DFT results

compound	space group	case	functional	result
Heusler MgPd$_2$Sb	-	(110) slab	RPBE	RPBE-calculated oxygen adsorption energy ΔE_O* 0.71 eV; RPBE-calculated adsorption energy E$_{ads}$ for CO -0.57 eV; E$_{ads}$(O) − E$_{ads}$(CO) (RPBE) 1.28 eV
LaOsSi	No. 129	(001) slab	RPBE	RPBE-calculated oxygen adsorption energy ΔE_O* -1.62 eV
PdPtAg	No. 44	(013) slab	RPBE	RPBE-calculated oxygen adsorption energy ΔE_O* 1.14 eV; RPBE-calculated adsorption energy E$_{ads}$ for OH 0.77 eV; E$_{ads}$(O) − E$_{ads}$(OH) (RPBE) 0.37 eV
BiRh$_2$Te$_2$	No. 194	(0001) slab	RPBE	RPBE-calculated oxygen adsorption energy ΔE_O* 2.13 eV; RPBE-calculated adsorption energy E$_{ads}$ for OH 1.09 eV; E$_{ads}$(O) − E$_{ads}$(OH) (RPBE) 1.04 eV